Computed values

NbMnP (Pnma) by r2SCAN => E_f -0.9 eV atom⁻¹
AgNi3O2F6 (P-3m1) by r2SCAN+U => E_f -1.6 eV atom⁻¹
SrSn3S4 (Pm) by r2SCAN => E_f -0.9 eV atom⁻¹
CuGa2AsTe2 (I-4m2) by r2SCAN => E_f -0.4 eV atom⁻¹
EuTl3 (P63/mmc) by r2SCAN => E_f -0.3 eV atom⁻¹
ZrCoGe2 (Pbam) by r2SCAN => E_f -0.5 eV atom⁻¹
chromium gallium carbide (P63/mmc) by r2SCAN => E_f -0.1 eV atom⁻¹
ZrNi3P2 (C2/m) by r2SCAN => E_f -0.9 eV atom⁻¹
Fe7Co2 (P-3m1) by r2SCAN => E_f -0.1 eV atom⁻¹
alpha-gallium germanium telluride by vdW-DF-cx => E_f -0.2 eV atom⁻¹
KY5S8 (C2/m) by HSE06 => E_f -2.2 eV atom⁻¹
Mo4Fe4Si7 (I4/mmm) by r2SCAN => E_f -0.3 eV atom⁻¹
MnTa4S8 (P63/mmc) by r2SCAN => E_f -1.3 eV atom⁻¹
Sr2CrO5 (C2/m) by r2SCAN+U => E_f -2.6 eV atom⁻¹
Sc3MgCd4 (I4/mmm) by r2SCAN => E_f -0.3 eV atom⁻¹
ZnNi2O4 (I41/a) by PBEsol => E_f -1.0 eV atom⁻¹